GGA-PBEsol run on wolframite TaInO4 (P2/c) finished: Debye temperature ΘD from the average sound velocity = 428.5 K
DFT-LDA run on Al3RhS6 (R-3) finished: Debye temperature ΘD from the average sound velocity = 487.7 K
GGA-PBEsol run on AlB2P2As (Imm2) finished: Debye temperature ΘD from the average sound velocity = 641.4 K
GGA-PBEsol run on AlMg4Ir4B (C2/m) finished: Debye temperature ΘD from the average sound velocity = 320.6 K
GGA-PBEsol run on NiHf3 (P4/mmm) finished: Debye temperature ΘD from the average sound velocity = 262.7 K
HSE run on InSc2YN4 (Cmmm) finished: Debye temperature ΘD from the average sound velocity = 660.8 K
GGA-PBEsol run on TiZrZn2N4 (P2/m) finished: Debye temperature ΘD from the average sound velocity = 470.1 K
GGA-PBEsol run on Ti2WHfSi4 (Pmm2) finished: Debye temperature ΘD from the average sound velocity = 411.5 K
GGA-PBEsol run on AlYO3 (P3m1) finished: Debye temperature ΘD from the average sound velocity = 415.4 K
GGA-PBEsol run on InSbV2O8 (P2) finished: Debye temperature ΘD from the average sound velocity = 235.2 K
PET-OMAD-S (machine-learned potential) run on Sn2GeSi (I212121) finished: Debye temperature ΘD from the average sound velocity = 245.3 K
HISS run on YAgP (P-6m2) finished: Debye temperature ΘD from the average sound velocity = 300.8 K
GGA-PBEsol run on BiAg4K2As (Pmm2) finished: Debye temperature ΘD from the average sound velocity = 140.4 K
GGA-PBEsol run on GaAuSiSe4 (I-4) finished: Debye temperature ΘD from the average sound velocity = 206.7 K
GGA-PBEsol run on Al3GaSc2P6 (P31m) finished: Debye temperature ΘD from the average sound velocity = 339.6 K
GGA-PBEsol run on Au4KRbP2 (I-4) finished: Debye temperature ΘD from the average sound velocity = 94.27 K
r²SCAN run on Al2S3 (Imm2) finished: Debye temperature ΘD from the average sound velocity = 385.7 K
GGA-PBEsol run on Pb5ZnSe6 (C2/m) finished: Debye temperature ΘD from the average sound velocity = 172.6 K
r²SCAN run on Ga4Pb3CdO10 (P1) finished: Debye temperature ΘD from the average sound velocity = 269.2 K
CHGNet 0.3.0+D3(BJ) (machine-learned potential) run on Nb2HfSrO8 (C2/m) (remark: doubtful: it relaxed to a cell whose proportions differ from the given one's by over 8%) finished: Debye temperature ΘD from the average sound velocity = 279.6 K
HSE run on Ir6Lu2YCa3 (Cmmm) finished: Debye temperature ΘD from the average sound velocity = 263.7 K
r²SCAN run on AlGaSe3 (R32) finished: Debye temperature ΘD from the average sound velocity = 303.1 K
GGA-PBEsol run on MnCoNiCd (F-43m) finished: Debye temperature ΘD from the average sound velocity = 356.0 K
GGA-PBEsol run on BaSrLi4 (Immm) finished: Debye temperature ΘD from the average sound velocity = 187.8 K